DFT results

## La3Au2As4 (C2/m, No. 12)
r2SCAN+rVV10 results
mean Bader charge (La): 1.65 e
mean Bader charge (Au): -0.43 e
mean Bader charge (As): -1.02 e

## Cr4USe8 (R-3m, No. 166)
r2SCAN meta-GGA results
mean Bader charge (Cr): 1.25 e
mean Bader charge (U): 1.97 e
mean Bader charge (Se): -0.87 e